DFT results

DFT (PBE) predicts that a (001)-oriented cobalt disulfide surface [Pa-3, no. 205] (10.8 Å film) has a density of states N(E) averaged over approximately E_F ± 0.2 eV of 0.556 states/eV per atom and a highest spin moment of any atom of 0.000 μ_B. DFT (PBE) gives a (001) film of CoAl2 (about 8 Å thick, with Ti for the outermost Al) a density of states N(E) averaged over approximately E_F ± 0.2 eV of 0.933 states/eV per atom, a spin polarization ratio near the Fermi energy of 84.90 % and a highest spin moment of any atom of 1.190 μ_B. DFT (PBEsol) predicts that Ge1 Mn2 Si1 [P2_1, no. 4] has a density of states N(E) averaged over approximately E_F ± 0.2 eV of 0.744 states/eV per atom, a spin polarization ratio near the Fermi energy of -36.24 % and a highest spin moment of any atom of 1.142 μ_B. DFT (LDA) predicts that a (010)-oriented Hf1 N2 Ti1 surface [Pmmn, no. 59] (4.4 Å film) has a density of states N(E) averaged over approximately E_F ± 0.2 eV of 0.455 states/eV per atom. r2SCAN+D3(BJ)-ATM gives ScTe2Sb3Se [R3m] (remark: doubtful) a density of states N(E) averaged over approximately E_F ± 0.2 eV of 0.110 states/eV per atom. WC gives Mg3 Sc1 [Pm-3m, no. 221] a density of states N(E) averaged over approximately E_F ± 0.2 eV of 0.908 states/eV per atom and a ⟨v_F⟩ of 4.316 10⁵ m/s. DFT (PBEsol) gives ε-tantalum nitride [P-62m, no. 189] a density of states N(E) averaged over approximately E_F ± 0.2 eV of 0.096 states/eV per atom. revPBE gives vanadium dioxide(R) a density of states N(E) averaged over approximately E_F ± 0.2 eV of 0.511 states/eV per atom, a spin polarization ratio near the Fermi energy of 98.33 % and a highest spin moment of any atom of 0.849 μ_B. DFT (PBEsol) predicts that a (010)-oriented Co1 Fe1 surface [Cmmm, no. 65] (15.9 Å film) has a density of states N(E) averaged over approximately E_F ± 0.2 eV of 0.927 states/eV per atom, a spin polarization ratio near the Fermi energy of -62.65 % and a highest spin moment of any atom of 2.788 μ_B. DFT (LDA) gives Co1 Ge1 Ni1 Si1 [P4mm, no. 99] (remark: doubtful) a density of states N(E) averaged over approximately E_F ± 0.2 eV of 0.475 states/eV per atom. LDA (VWN) gives a (10-10)-oriented film of Au1 Cu1 Sn2 (about 8 Å thick, with Sb for the outermost Sn) a density of states N(E) averaged over approximately E_F ± 0.2 eV of 0.394 states/eV per atom. r2SCAN+rVV10 predicts that a two-dimensional crystal of Mo1 Nb1 S4 [Cm, no. 8] (1 layer) has a density of states N(E) averaged over approximately E_F ± 0.2 eV of 0.440 states/eV per atom. DFT (PBEsol) gives the (10-10) surface of WTiN2 [P-3m1] (9.9 Å film) a density of states N(E) averaged over approximately E_F ± 0.2 eV of 0.373 states/eV per atom. DFT (PBEsol) predicts that a (101) film of NiFe (about 10 Å thick, with Mn for the outermost Fe) has a density of states N(E) averaged over approximately E_F ± 0.2 eV of 0.824 states/eV per atom, a spin polarization ratio near the Fermi energy of -33.35 % and a highest spin moment of any atom of 3.256 μ_B. DFT (PBE) gives a (100)-oriented yttrium nickel borocarbide surface [I4/mmm, no. 139] (5.3 Å film) a density of states N(E) averaged over approximately E_F ± 0.2 eV of 0.531 states/eV per atom. vdW-DF-cx gives ThCr2Si2-type BaPd2As2 [I4/mmm, no. 139] a density of states N(E) averaged over approximately E_F ± 0.2 eV of 0.430 states/eV per atom. DFT (r2SCAN) gives a (11-20)-oriented N4 Nb1 Ti2 Zr1 surface [R3m, no. 160] (6.1 Å film) a density of states N(E) averaged over approximately E_F ± 0.2 eV of 0.503 states/eV per atom. DFT (PBEsol) gives a (010)-oriented Ni1 Pd1 Si2 surface [Pmn2_1, no. 31] (16.1 Å film) a density of states N(E) averaged over approximately E_F ± 0.2 eV of 0.391 states/eV per atom. r2SCAN+D3(BJ) gives PdTaNbS6 [Cm] a density of states N(E) averaged over approximately E_F ± 0.2 eV of 0.116 states/eV per atom. DFT (PBEsol) gives full-Heusler Co2ZrGa [Fm-3m, no. 225] a density of states N(E) averaged over approximately E_F ± 0.2 eV of 0.484 states/eV per atom, a ⟨v_F⟩ of 3.157 10⁵ m/s, a spin polarization ratio near the Fermi energy of 61.40 % and a highest spin moment of any atom of 0.560 μ_B. DFT (PBEsol) predicts that a (001)-oriented C5 Nb1 Ta2 V2 surface [Immm, no. 71] (23.0 Å film) has a density of states N(E) averaged over approximately E_F ± 0.2 eV of 0.525 states/eV per atom. DFT (LDA) gives 2H-niobium disulfide [P6_3/mmc, no. 194] a density of states N(E) averaged over approximately E_F ± 0.2 eV of 0.854 states/eV per atom. r2SCAN+rVV10 gives La1 Ni2 P2 [I4/mmm, no. 139] a density of states N(E) averaged over approximately E_F ± 0.2 eV of 0.392 states/eV per atom. DFT (r2SCAN) predicts that BiVP2Br2 [Pm] (remark: doubtful) has a density of states N(E) averaged over approximately E_F ± 0.2 eV of 0.309 states/eV per atom and a spin polarization ratio near the Fermi energy of 42.35 %. DFT (PBE) gives the (010) surface of WMoGe2Si2 [Amm2] (9.3 Å film) a density of states N(E) averaged over approximately E_F ± 0.2 eV of 0.506 states/eV per atom. DFT (PBE) gives a (110) film of CuAl (about 10 Å thick, with Sn for the outermost Al) a density of states N(E) averaged over approximately E_F ± 0.2 eV of 0.303 states/eV per atom. DFT (r2SCAN) gives a (010)-oriented Hf1 Si2 Ti1 surface [Pmc2_1, no. 26] (10.2 Å film) a density of states N(E) averaged over approximately E_F ± 0.2 eV of 0.627 states/eV per atom. DFT (LDA) gives a (10-10)-oriented Mg1 O2 Pd1 surface [R-3m, no. 166] (4.4 Å film) a density of states N(E) averaged over approximately E_F ± 0.2 eV of 0.699 states/eV per atom. DFT (PBE) predicts that a (11-20)-oriented Hf1 Zr1 surface [P-6m2, no. 187] (9.7 Å film) (remark: doubtful) has a density of states N(E) averaged over approximately E_F ± 0.2 eV of 0.893 states/eV per atom. DFT (PBEsol) predicts that a (11-20)-oriented C1 Sn1 Te1 Zn1 surface [R3m, no. 160] (5.7 Å film) has a density of states N(E) averaged over approximately E_F ± 0.2 eV of 0.360 states/eV per atom. DFT (r2SCAN) predicts that the (001) surface of PtCu2 [P21/m] (12.8 Å film) has a density of states N(E) averaged over approximately E_F ± 0.2 eV of 0.404 states/eV per atom. DFT (PBEsol) predicts that a (100)-oriented As1 Nb1 P1 Ta1 surface [Imm2, no. 44] (5.0 Å film) has a density of states N(E) averaged over approximately E_F ± 0.2 eV of 0.702 states/eV per atom.